{"compound": "NpP", "space_group": "Fm-3m", "method": "DFT-r2SCAN", "mean Bader charge (Np) [e]": 1.63, "mean Bader charge (P) [e]": -1.63}
{"compound": "Pd2AgSb2", "space_group": "#12", "method": "DFT-r2SCAN", "mean Bader charge (Pd) [e]": -0.38, "mean Bader charge (Ag) [e]": 0.04, "mean Bader charge (Sb) [e]": 0.36}
{"compound": "Mg9Pd11Ga4", "space_group": "#65", "method": "DFT-r2SCAN", "mean Bader charge (Mg) [e]": 1.58, "mean Bader charge (Pd) [e]": -1.36, "mean Bader charge (Ga) [e]": 0.20}
{"compound": "TiAu", "space_group": "#123", "method": "DFT-r2SCAN", "mean Bader charge (Ti) [e]": 1.34, "mean Bader charge (Au) [e]": -1.34}
{"compound": "Ho2Co3Si5", "space_group": "#15", "method": "DFT-r2SCAN", "mean Bader charge (Ho) [e]": 1.58, "mean Bader charge (Co) [e]": -0.78, "mean Bader charge (Si) [e]": -0.17}
{"compound": "AgMnO3", "space_group": "#65", "method": "r²SCAN+U", "mean Bader charge (Ag) [e]": 0.98, "mean Bader charge (Mn) [e]": 2.00, "mean Bader charge (O) [e]": -0.99}
{"compound": "Ba3SrFe2O9", "space_group": "#164", "method": "r²SCAN+U", "mean Bader charge (Ba) [e]": 1.59, "mean Bader charge (Sr) [e]": 1.58, "mean Bader charge (Fe) [e]": 1.96, "mean Bader charge (O) [e]": -1.14}
{"compound": "Ni6SnAs", "space_group": "#123", "method": "DFT-r2SCAN", "mean Bader charge (Ni) [e]": -0.07, "mean Bader charge (Sn) [e]": 0.57, "mean Bader charge (As) [e]": -0.16}
{"compound": "Ni2PdAs", "space_group": "Cmcm", "method": "DFT-r2SCAN", "mean Bader charge (Ni) [e]": 0.13, "mean Bader charge (Pd) [e]": -0.13, "mean Bader charge (As) [e]": -0.12}
{"compound": "FeSeS", "space_group": "P21/c", "method": "DFT-r2SCAN", "mean Bader charge (Fe) [e]": 0.72, "mean Bader charge (Se) [e]": -0.22, "mean Bader charge (S) [e]": -0.50}
{"compound": "La2CrN4", "space_group": "#62", "method": "DFT-r2SCAN", "mean Bader charge (La) [e]": 1.97, "mean Bader charge (Cr) [e]": 1.74, "mean Bader charge (N) [e]": -1.42}
{"compound": "YMgCo", "space_group": "#63", "method": "DFT-r2SCAN", "mean Bader charge (Y) [e]": 1.48, "mean Bader charge (Mg) [e]": 0.13, "mean Bader charge (Co) [e]": -1.61}
{"compound": "Rh4CuZn3", "space_group": "#139", "method": "DFT-r2SCAN", "mean Bader charge (Rh) [e]": -0.41, "mean Bader charge (Cu) [e]": 0.22, "mean Bader charge (Zn) [e]": 0.47}
{"compound": "K3PbCd2F9", "space_group": "#164", "method": "DFT-r2SCAN", "mean Bader charge (K) [e]": 0.91, "mean Bader charge (Pb) [e]": 1.60, "mean Bader charge (Cd) [e]": 1.48, "mean Bader charge (F) [e]": -0.81}
{"compound": "Ac2SbH3", "space_group": "#12", "method": "DFT-r2SCAN", "mean Bader charge (Ac) [e]": 1.88, "mean Bader charge (Sb) [e]": -1.68, "mean Bader charge (H) [e]": -0.69}
{"compound": "Ni2TiSi", "space_group": "#194", "method": "DFT-r2SCAN", "mean Bader charge (Ni) [e]": -0.82, "mean Bader charge (Ti) [e]": 1.52, "mean Bader charge (Si) [e]": 0.12}
{"compound": "HfTiRh2Bi2", "space_group": "#6", "method": "DFT-r2SCAN", "mean Bader charge (Hf) [e]": 1.66, "mean Bader charge (Ti) [e]": 1.43, "mean Bader charge (Rh) [e]": -1.34, "mean Bader charge (Bi) [e]": -0.21}
{"compound": "C16H20NiO10", "space_group": "P-1", "method": "r²SCAN+rVV10", "mean Bader charge (Ni) [e]": 1.37, "mean Bader charge (H) [e]": 0.29, "mean Bader charge (C) [e]": 0.33, "mean Bader charge (O) [e]": -1.24}
{"compound": "BaPd2Ag3", "space_group": "#191", "method": "DFT-r2SCAN", "mean Bader charge (Ba) [e]": 1.30, "mean Bader charge (Pd) [e]": -0.43, "mean Bader charge (Ag) [e]": -0.15}
{"compound": "C5H9N5S", "space_group": "#14", "method": "r²SCAN+rVV10", "mean Bader charge (C) [e]": 0.70, "mean Bader charge (H) [e]": 0.31, "mean Bader charge (N) [e]": -1.28, "mean Bader charge (S) [e]": 0.06}
{"compound": "Zr3Ru2Pd", "space_group": "P4/mmm", "method": "DFT-r2SCAN", "mean Bader charge (Zr) [e]": 1.53, "mean Bader charge (Ru) [e]": -1.60, "mean Bader charge (Pd) [e]": -1.38}
{"compound": "Tl5AuBr8", "space_group": "#82", "method": "r²SCAN+rVV10", "mean Bader charge (Tl) [e]": 0.67, "mean Bader charge (Au) [e]": 0.55, "mean Bader charge (Br) [e]": -0.49}
{"compound": "LaFeSi2", "space_group": "#63", "method": "DFT-r2SCAN", "mean Bader charge (La) [e]": 1.45, "mean Bader charge (Fe) [e]": -0.09, "mean Bader charge (Si) [e]": -0.68}
{"compound": "Ag2SnTe2", "space_group": "#15", "method": "r²SCAN+rVV10", "mean Bader charge (Ag) [e]": 0.09, "mean Bader charge (Sn) [e]": 0.68, "mean Bader charge (Te) [e]": -0.43}
{"compound": "Sr5Pb3F", "space_group": "#140", "method": "DFT-r2SCAN", "mean Bader charge (Sr) [e]": 1.35, "mean Bader charge (Pb) [e]": -1.95, "mean Bader charge (F) [e]": -0.92}
{"compound": "Sr2Cu3AuSn4", "space_group": "#115", "method": "DFT-r2SCAN", "mean Bader charge (Sr) [e]": 1.40, "mean Bader charge (Cu) [e]": -0.39, "mean Bader charge (Au) [e]": -1.00, "mean Bader charge (Sn) [e]": -0.16}
{"compound": "Sr2Ni3PdGe4", "space_group": "#115", "method": "DFT-r2SCAN", "mean Bader charge (Sr) [e]": 1.37, "mean Bader charge (Ni) [e]": -0.37, "mean Bader charge (Pd) [e]": -0.64, "mean Bader charge (Ge) [e]": -0.25}
{"compound": "La4GeTeS2", "space_group": "P2/m", "method": "r²SCAN+rVV10", "mean Bader charge (La) [e]": 1.57, "mean Bader charge (Ge) [e]": -1.88, "mean Bader charge (Te) [e]": -1.37, "mean Bader charge (S) [e]": -1.52}
{"compound": "Cs5CaNi4F15", "space_group": "#194", "method": "r²SCAN+U", "mean Bader charge (Cs) [e]": 0.92, "mean Bader charge (Ca) [e]": 1.68, "mean Bader charge (Ni) [e]": 1.46, "mean Bader charge (F) [e]": -0.81}
{"compound": "Cs4Rb3NaCl8", "space_group": "#166", "method": "r²SCAN+rVV10", "mean Bader charge (Cs) [e]": 0.85, "mean Bader charge (Rb) [e]": 0.85, "mean Bader charge (Na) [e]": 0.91, "mean Bader charge (Cl) [e]": -0.86}
{"compound": "Zr2CoAg", "space_group": "#123", "method": "DFT-r2SCAN", "mean Bader charge (Zr) [e]": 1.25, "mean Bader charge (Co) [e]": -1.38, "mean Bader charge (Ag) [e]": -1.11}
{"compound": "NiMnSnSe3", "space_group": "#11", "method": "r²SCAN+rVV10", "mean Bader charge (Ni) [e]": 0.25, "mean Bader charge (Mn) [e]": 1.16, "mean Bader charge (Sn) [e]": 0.99, "mean Bader charge (Se) [e]": -0.80}